| compound | space group | case | method | E_vac − E_VBM [eV] |
|---|---|---|---|---|
| rhombohedral Ga2Al3PAs4 | R3m | (11-20) face, 8.0 Å thick layer | HISS | 6.03 |
| triclinic HgTeCl | P-1 | sheet, 3-layer | DFT-LDA | 5.56 |
| orthorhombic CaPtH4 | Immm | (001) face, 10.2 Å thick layer | r²SCAN+rVV10+SOC | 6.16 |
| trigonal CdAt2 | P-3m1 | sheet, 2-layer | TPSS | 5.78 |